crystal; case; functional; remark; average Bader charge per S atom in the interlayer [e]; shortest S-Mo contact [Å]
bcc Mo(110)/S (7.1 atoms/nm²)/bcc Mo(110) interface; stacking from bottom to top, close-packed rows parallel; r2SCAN; an idealized interface; -1.02; 2.37